Calculated properties

At the DFT (PBEsol) level, ZnAuAlO4 (R3m) (at 16 GPa) shows a N(E) within ~0.2 eV of EF of 0.314 states/eV per atom.
At the DFT (PBEsol) level, double perovskite Ba2CaOsO6 (-1% (111) biaxial strain) (remark: not the ground state) shows a N(E) within ~0.2 eV of EF of 0.523 states/eV per atom, a DOS spin polarization near EF of 60.48 %, a maximum atom-resolved spin moment of 1.049 μ_B, a strain energy per atom of 1.936 meV atom⁻¹ and an average in-plane stress (tensile positive) of -1.950 GPa.
According to DFT (PBEsol), a 2D form of HfPtS2Te2 has a N(E) within ~0.2 eV of EF of 0.305 states/eV per atom.
According to rev-vdW-DF2, MoReS3Se (P3m1) (+1% biaxial strain in the (0001) plane) has a N(E) within ~0.2 eV of EF of 0.450 states/eV per atom.
At the r2SCAN meta-GGA level, Nb2CAs MAX phase (+1.5% (0001) biaxial strain, out-of-plane dimension fixed) shows a N(E) within ~0.2 eV of EF of 0.325 states/eV per atom, a strain energy per atom of 9.059 meV atom⁻¹ and an average in-plane stress (tensile positive) of 6.713 GPa.
At the SCAN level, CuFeOTe (P4/nmm) shows a N(E) within ~0.2 eV of EF of 0.642 states/eV per atom, a DOS spin polarization near EF of -53.29 % and a maximum atom-resolved spin moment of 3.712 μ_B.
According to DFT-LDA, LiFeNb2O6 (Pmm2) (at 8 GPa) has a N(E) within ~0.2 eV of EF of 0.456 states/eV per atom, a DOS spin polarization near EF of -84.98 % and a maximum atom-resolved spin moment of 3.266 μ_B.
At the r2SCAN meta-GGA level, Sc2Ni2Sn (P4/mbm) shows a N(E) within ~0.2 eV of EF of 0.645 states/eV per atom.
According to DFT (PBE), IrRuNiAl3 (P3m1) has a N(E) within ~0.2 eV of EF of 0.402 states/eV per atom.
According to DFT (PBE), HgTiNSb (P3m1) (remark: doubtful) has a N(E) within ~0.2 eV of EF of 0.133 states/eV per atom.
According to DFT (PBE), ScZr3Si4 (Imm2) (+3% (001) biaxial strain, out-of-plane dimension fixed) has a N(E) within ~0.2 eV of EF of 0.507 states/eV per atom, a strain energy per atom of 28.51 meV atom⁻¹ and an average in-plane stress (tensile positive) of 8.197 GPa.
According to DFT (PBE), TaZrC2 (P4/mmm) has a N(E) within ~0.2 eV of EF of 0.287 states/eV per atom, an average Fermi velocity of 7.406 10⁵ m/s, a ħω_p (directional average) of 6.303 eV, an ab-plane unscreened plasma frequency of 6.191 eV, a Drude plasma frequency for light polarized along c of 6.522 eV and a bulk resistivity × MFP, directional mean of 9.950 10⁻¹⁶ Ω m².
According to optB86b-vdW, SnZr2CGe2 (P3m1) has a N(E) within ~0.2 eV of EF of 0.576 states/eV per atom.
According to PW91, ZrTi2N3 (P-3m1) has a N(E) within ~0.2 eV of EF of 0.361 states/eV per atom.
At the DFT (PBE) level, InCuNiSn (F-43m) (lattice fixed to that of AuCuNiSn) shows a N(E) within ~0.2 eV of EF of 0.472 states/eV per atom, an average Fermi velocity of 7.213 10⁵ m/s and a maximum atom-resolved spin moment of 0.000 μ_B.
At the PBE+D3(BJ) level, FeNbAs2Cl2 (P-6m2) (+2% (0001) biaxial strain, out-of-plane dimension fixed) shows a N(E) within ~0.2 eV of EF of 0.584 states/eV per atom, a DOS spin polarization near EF of 24.84 %, a maximum atom-resolved spin moment of 0.430 μ_B, a strain energy per atom of 6.462 meV atom⁻¹ and an average in-plane stress (tensile positive) of 2.963 GPa.